compound & symmetry & case & theory & result & experimental value \\
\hline
Ba2ZnAl & Imm2 & -1.5% biaxial strain in the (100) plane & N12 & average volume per atom 30.2 A^3/atom & - \\
gamma-WO$_{3}$ & - & strained +4.5% in shear between [010] and [001] & r2SCAN & m$_{e}$* 0.52 m_0 & unstrained WO3 (P21/c): electron mass 0.9 m_e (298 K, approximate value) \\